Sr3MgZr4(AsO4)8 (Cm) by GGA-PBEsol => modulus of elasticity in shear 27 GPa, Young modulus 70 GPa
Ba₃Ag₄As₄ (No. 71) by r²SCAN => modulus of elasticity in shear 25 GPa, Young modulus 65 GPa